We ran LAK on r2SCAN geometries on an In atom (bonded to 5 O; 2.17 Å from the defect) at an O vacancy (charge 0; the missing O was bonded to 3 In and 1 Ga; nearest metals In at 1.7 Å, In at 2.2 Å, Ga at 2.2 Å, In at 2.3 Å and Ga at 3.5 Å) in amorphous InGaZnO4 (remark: such values missed their lab check, which had only other elements; a learned potential made the glass; it may ionize in a larger cell) and found that its quadrupole coupling C_Q of ¹¹⁵In is -145 MHz.